{"compound": "bulk LaF3 crystal", "space_group": "P-3c1", "system": "etch reaction LaF3(s) + 3 CH3SH(g) → La(SCH3)3(g) + 3 HF(g)", "method": "ωB97M-V//r2SCAN+rVV10", "remark": "only r2SCAN+rVV10 has a lab check's verdict", "overall reaction energy per atom removed [eV]": 7.53}
{"compound": "fluorinated rutile SnO2(110), with 9.3 F per nm²", "system": "reaction Sn* + 4 F* + 3 SiI4(g) → Sn vacancy + SnFI3(g) + 3 SiFI3(g) at a top Sn atom (originally bonded to 5 O and 1 F), 1.29 nm² cell", "method": "HSE06-D3(BJ)//r2SCAN+rVV10", "remark": "r2SCAN+rVV10 missed its lab check on which materials etch; sensitive to the slab's thickness", "overall reaction energy per atom removed [eV]": 2.24}
{"compound": "HfF4(100) surface with one added formula unit of HfF4", "system": "reaction Hf* + 4 F* + 3 HI(g) → HfFI3(g) + 3 HF(g) at the added Hf atom (originally bonded to 6 F), simulation cell with a 1.52 nm² cross-section parallel to the surface", "method": "rev-vdW-DF2//r2SCAN+rVV10", "remark": "r2SCAN+rVV10 missed its lab check on which materials etch", "overall reaction energy per atom removed [eV]": 2.47}
{"compound": "MnCl2(10-14)", "system": "reaction Mn* + 2 Cl* + 2 NMe3(g) → Mn vacancy + MnCl2(NMe3)2(g) at a top Mn atom (originally bonded to 5 Cl), 1.58 nm² cell", "method": "rev-vdW-DF2//r2SCAN+rVV10", "remark": "not checked against measurements", "overall reaction energy per atom removed [eV]": 0.23}